Computed values

aluminum-doped 4H-SiC with a doping concentration of 10^20.4 cm⁻³, grown at 2200 °C and anion share 1 / HSE06 defect energies in mass action (remark: in holes, at the solubility limit) / log10 of the doping limit per cm³ 19.38